{"formula": "bare (110) face of tungsten", "case": "reaction C3H9Si* → CH3* + C2H6Si* at a full inhibitor layer of chlorotrimethylsilane (bound by SiMe3Cl → SiC3H9* + Cl*; 2.0 per nm²), cell footprint 1.48 nm²", "xc": "optB88-vdW//r2SCAN+rVV10", "remark": "r2SCAN+rVV10 missed its lab check on layers' densities and losses; the products may lie far above their lowest places", "reaction energy (to the adsorbed products) [eV]": 0.51}
{"formula": "clean TiN(100)", "case": "reaction [C4H9S]* + SiH3(NSi2H6) → NSi2H6* + [C4H9S]SiH3 at a full inhibitor layer of butanethiol (bound by BuSH → C4H9S* + ½ H2; 5.6 per nm²), less one molecule per cell,, cell footprint 1.78 nm²", "xc": "optB88-vdW//r2SCAN+rVV10", "remark": "not checked against measurements; other bonds change too; the reference layer relaxed to a lower form", "reaction energy (from the separated reactants to the separated products) [eV]": 1.18}